Computed values

bond-breaking attack by aqueous H2O2, whose O–O bond stays intact, on the Al–O bond of the Al-silicate model cluster Al(OH)2(H2O)–OSi(OH)3, 3 further explicit waters, etchant at 1 mol/L, a path on which the metal first binds the new group by PBE0-D3(BJ)/SMD//B3LYP-D4 (remark: this method missed its lab check; includes the metal's uptake of water; the metal may hold too few waters; forms with a further bridge, which can be much lower, were left out) => ΔG(separated reactants → Int3, 25 °C) with the bond unbroken and a new metal-bound group other than H₂O 24.0 kJ mol⁻¹, ΔG‡ of TS4 (Al–O bond scission) measured from the separated reactants at 25 °C 38.0 kJ mol⁻¹
NH3-assisted hydrolysis of the Si–N bond in the silicon nitride cluster model Si(NH2)F2-NHSiH3 in aqueous solution, 3 further explicit waters, etchant at 1 mol/L, associative path by PBE0-D3(BJ)/SMD//B3LYP-D4 (remark: this method missed its lab check) => relative Gibbs energy of intermediate 3 (adduct, 25 °C, separated reactants = 0) 2.3 kJ mol⁻¹, Gibbs free energy change from the separated reactants to the fourth intermediate (an adduct) at 25 °C -2.6 kJ mol⁻¹, G_rel of the 5th intermediate (adduct, T = 25 °C, referenced to separated reactants) -25.2 kJ mol⁻¹, relative free energy of TS6 (Si-N scission, 25 °C, isolated reactants = 0) -7.7 kJ mol⁻¹, Gibbs free energy of the product complex relative to the separated reactants at 25 °C -45.6 kJ mol⁻¹
H3PO4 etching of the B–N bond of B(NH2)2–NHB(NH2)2 in water, a cluster representation of boron nitride, 3 further explicit waters, etchant at 1 mol/L, associative path by ωB97M-V/SMD//B3LYP-D4 (remark: this method missed its lab check) => relative Gibbs energy of intermediate 3 (adduct, 25 °C, separated reactants = 0) -33.8 kJ mol⁻¹, ΔG‡ of TS4 (B–N bond scission) measured from the separated reactants at 25 °C -3.3 kJ mol⁻¹, Gibbs free energy of the product complex relative to the separated reactants at 25 °C -97.6 kJ mol⁻¹
HF2⁻ attack on a TaO(OH)2-OTaO(OH)2 cluster representing Ta2O5 with Ta–O bond rupture in aqueous medium, 6 further explicit waters, etchant at 1 mol/L, a path on which the metal first binds the new group by PBE0-D3(BJ)/SMD//B3LYP-D4 (remark: this method missed its lab check; includes the metal's uptake of water; the metal may hold too few waters; forms with a further bridge, which can be much lower, were left out) => ΔG(separated reactants → Int3, 25 °C) with the bond unbroken and a new metal-bound group other than H₂O -103.3 kJ mol⁻¹, Gibbs free energy of the product complex relative to the separated reactants at 25 °C -105.8 kJ mol⁻¹
the aqueous cleavage of the Si-O bond of SiF3-OAl(OH)2(H2O) (a cluster model of a silicate of Al) by HF with H3O⁺, 3 further explicit waters, etchant at 1 mol/L, its parts already together, associative path by ωB97M-V/SMD//B3LYP-D4 (remark: this method missed its lab check; includes the metal's uptake of water; the metal may hold too few waters; forms with a further bridge, which can be much lower, were left out) => relative Gibbs energy of intermediate 3 (adduct, 25 °C, separated reactants = 0) -72.3 kJ mol⁻¹, ΔG‡ of TS4 measured from the separated reactants at 25 °C (step with 2 H transfers) -64.6 kJ mol⁻¹, Gibbs free energy change from the separated reactants to the fourth intermediate (an adduct) at 25 °C -82.4 kJ mol⁻¹, Gibbs free energy of the fifth transition state (Si–O bond cleavage) relative to the separated reactants at 25 °C -35.8 kJ mol⁻¹, Gibbs free energy of the product complex relative to the separated reactants at 25 °C -54.8 kJ mol⁻¹